Computed values

Within LAK on r2SCAN geometries, an O atom (bonded to 1 In, 1 Ga and 1 Zn; 2.76 Å from the defect) at interstitial H (charge -1; as a hydroxyl; nearest metals Zn at 2.4 Å, Zn at 2.4 Å, In at 2.5 Å, Ga at 2.6 Å and In at 2.6 Å) in amorphous InGaZnO4 quenched at 270 K/ps (remark: such values missed their lab check; a learned potential made the glass; metals trap two of the electrons, and in HSE06 such forms are almost never as stable as charge +1) is found to have a ¹⁷O quadrupole coupling C_Q (eQV_zz/h) of 4.54 MHz.